DFT results

Within r2SCAN meta-GGA, AgNbMoO$_6$ [P$\bar{3}$1c, no. 163] is found to have an incompressibility of 85 GPa.

Within r2SCAN meta-GGA, Y$_4$ZrP$_5$ [I4/mmm, no. 139] is found to have a shortest Zr–P bond length of 2.68 Å and a shortest Y–P bond length of 2.76 Å.